When a 2D sheet of LiO<sub>4</sub>Br is calculated with HSE06, the calculated minimum direct band gap is 5.725 eV.

We ran SCAN on In<sub>6</sub>Ga<sub>2</sub>Te<sub>3</sub>Se<sub>5</sub> (space group #6) ((001) plane strained biaxially by +2%) and found that its calculated minimum direct band gap is 0.214 eV.